When AgMgBO3 [P63/mmc] is calculated with LDA, the electron effective mass is 0.33 m_e.
When alpha-alane (AlH3) (-1% uniaxial strain along [0001]) is calculated with r2SCAN, the electron effective mass is 0.33 m_e.
When K2BaGeO4 [I-4] (at 12 GPa) is calculated with PBEsol, the electron effective mass is 0.41 m_e.
When KLaBiTaO6 [P4mm] is calculated with PBE, the electron effective mass is 0.38 m_e.
We ran LDA on ZnGeO2 [P4mm] and found that its electron effective mass is 0.99 m_e.
When Sb2Se3 [Pnma] (-0.75% uniaxial strain along [010]) is calculated with GLLB-SC (remark: doubtful: the k-points may have missed a band edge, or a crossing of bands), the electron effective mass is 0.24 m_e. Experiment gives unstrained Sb2Se3 (Pnma) an electron mass of 2.2 m_e.
When zinc-blende AlP [F-43m] (+1.6% biaxial strain in the (111) plane) is calculated with PBEsol, the electron effective mass is 0.33 m_e.
When Mn2SSe [C2/m] (+0.8% uniaxial strain along [001]) is calculated with LDA (remark: doubtful), the electron effective mass is 0.80 m_e.
We ran PBE on WS2 [P63/mmc] (+0.75% uniaxial strain along [1-100]) (remark: doubtful) and found that its electron effective mass is 0.53 m_e.
When ordered Zr0.5Ti0.5O2 [P-4m2] is calculated with PBEsol (remark: doubtful), the electron effective mass is 0.99 m_e.
When GeSSe [P1] is calculated with PBE+D3(BJ), the electron effective mass is 0.75 m_e.
We ran PBE on GeSiC2 [P-4m2] (-0.75% biaxial strain in the (001) plane) and found that its electron effective mass is 0.31 m_e.
When LiGaO2 [Pna21] (-0.5% uniaxial strain along [010]) is calculated with PBEsol, the electron effective mass is 0.40 m_e.
When a two-dimensional crystal of PdTe2 (-1% biaxial strain in its plane) is calculated with r2SCAN (remark: doubtful), the electron effective mass is 1.09 m_e.
We ran PBE on ordered Ba0.5Sr0.5ZrO3 [Amm2] (+0.8% biaxial strain in the (100) plane) and found that its electron effective mass is 0.56 m_e.
We ran PBEsol on ordered In0.6Al0.4P0.4As0.6 [R3m] and found that its electron effective mass is 0.06 m_e.
When AsFeO3 [R3m] is calculated with PBE, the electron effective mass is 4.63 m_e.
When CSi2N4 [P21/m] is calculated with PBEsol (remark: doubtful), the electron effective mass is 0.70 m_e.
When Sn3S5Se [P3m1] is calculated with PBE+D3(BJ), the electron effective mass is 0.37 m_e.
When LaNbO4 [Cmmm] (on the lattice of YNbO4) is calculated with PBE, the electron effective mass is 0.72 m_e.
We ran PBEsol on γ-HMnO2 and found that its electron effective mass is 1.53 m_e.
When zincblende ZnSe (+2.4% uniaxial strain along [110], other dimensions held) is calculated with PBE, the electron effective mass is 0.09 m_e. In the lab, unstrained ZnSe (cubic, F-43m) shows an electron mass of 0.16 m_e.
When Sc3InN4 [C2/m] (+0.75% biaxial strain in the (001) plane) is calculated with r2SCAN, the electron effective mass is 0.49 m_e.
When SiO2 [Pna21] (+3.6% uniaxial strain along [001], other dimensions held) is calculated with PBEsol, the electron effective mass is 0.54 m_e. Measurements on SiO2 (amorphous) find an electron mass of 0.5 m_e (film, tunnelling effective mass, thermally grown thin oxide, Fowler-Nordheim tunnelling).
When ordered YSc0.5In0.5N2 [R3m] is calculated with r2SCAN+rVV10, the electron effective mass is 0.40 m_e.
We ran PBEsol on ordered Ba0.5Sr0.5FBr [R-3m] (on the lattice of BaSrF2Cl2) and found that its electron effective mass is 0.83 m_e.
When SnGeS4 [P-3m1] (+2.25% shear strain between [11-20] and [0001]) is calculated with rev-vdW-DF2 (remark: doubtful), the electron effective mass is 0.38 m_e.
When NaAuClI [Pmm2] is calculated with LDA+U, the electron effective mass is 0.22 m_e.
When Zr3Si3N8 [Pm] is calculated with PBEsol, the electron effective mass is 0.82 m_e.
We ran PBE+D3(BJ) on ordered W0.5Mo0.5S1.75Se0.25 [Pm] (-1% biaxial strain in the (001) plane) (remark: doubtful) and found that its electron effective mass is 0.62 m_e.
We ran PBEsol on ordered Mg0.5Zn0.5Se [R3m] (at 4.5 GPa) and found that its electron effective mass is 0.14 m_e.
When Bi3InSeTe5 [Cm] is calculated with r2SCAN, the electron effective mass is 0.27 m_e.